Computed values

We ran GGA-PBEsol on AlBAs2 (No. 115) and found that its shear sound speed (polycrystalline) is 3.787 km/s and its θD from the mean sound velocity is 476.5 K.
We ran GGA-PBEsol on CdHgSe2 (P-4m2) and found that its shear sound speed (polycrystalline) is 1.451 km/s and its θD from the mean sound velocity is 159.3 K.
When Hf3GeO8 (No. 71) is calculated with GGA-PBEsol, the shear sound speed (polycrystalline) is 3.469 km/s and the θD from the mean sound velocity is 509.0 K.
When Si2GeSn (No. 25) ((001)-plane biaxial strain: +2.25%) is calculated with GGA-PBEsol, the shear sound speed (polycrystalline) is 3.189 km/s and the θD from the mean sound velocity is 361.9 K.
We ran PET-OMAD-S (machine-learned potential) on CuAu-ordered InGaSb2 and found that its shear sound speed (polycrystalline) is 2.001 km/s and its θD from the mean sound velocity is 210.0 K.
When Hf3TiB8 (No. 191) is calculated with DFT-LDA, the shear sound speed (polycrystalline) is 5.144 km/s and the θD from the mean sound velocity is 800.3 K.
We ran PET-OMAD-S (machine-learned potential) on BaSrCl4 (P4/mmm) and found that its shear sound speed (polycrystalline) is 1.848 km/s and its θD from the mean sound velocity is 200.1 K.
When ZrTi2B6 (No. 166) is calculated with GGA-PBEsol, the shear sound speed (polycrystalline) is 7.001 km/s and the θD from the mean sound velocity is 1098 K.
We ran DFT-LDA on La4PTe3 (No. 221) and found that its shear sound speed (polycrystalline) is 2.246 km/s and its θD from the mean sound velocity is 238.8 K.
We ran GGA-PBEsol on InAlN2 (No. 160) ((0001)-plane biaxial strain: +0.5%) and found that its shear sound speed (polycrystalline) is 3.703 km/s and its θD from the mean sound velocity is 524.1 K.
We ran GGA-PBEsol on BaSiF6 (R-3m) (remark: doubtful: two programs disagree under PBEsol) and found that its shear sound speed (polycrystalline) is 2.481 km/s.
When Al2AsSb (No. 115) ((001)-plane biaxial strain: +1%) is calculated with GGA-PBEsol, the shear sound speed (polycrystalline) is 2.896 km/s and the θD from the mean sound velocity is 322.9 K.
We ran GGA-PBEsol on NaLiSe (F-43m) and found that its shear sound speed (polycrystalline) is 2.168 km/s and its θD from the mean sound velocity is 257.1 K.
We ran GGA-PBEsol on NaLi3H4 (No. 221) and found that its shear sound speed (polycrystalline) is 5.699 km/s and its θD from the mean sound velocity is 874.5 K.
We ran GGA-PBEsol on BeZnSeTe (No. 156) ((0001)-plane biaxial strain: -1.5%) and found that its shear sound speed (polycrystalline) is 2.537 km/s and its θD from the mean sound velocity is 302.3 K.
We ran GGA-PBEsol on Co2RhAl3 (P-3m1) and found that its shear sound speed (polycrystalline) is 4.046 km/s and its θD from the mean sound velocity is 585.8 K.